DFT results

LaAgTi2O6 [P4/mmm], +2.4% biaxial strain in the (001) plane | PBE | strain energy: 11.90 meV/atom | mean biaxial stress (tension positive): 6.466 GPa
GeSi2O6 [C222, no. 21], (001) biaxial strain, ε = -0.5% | PET-OMat-S (machine-learned potential) | strain energy: 0.271 meV/atom | mean biaxial stress (tension positive): -0.583 GPa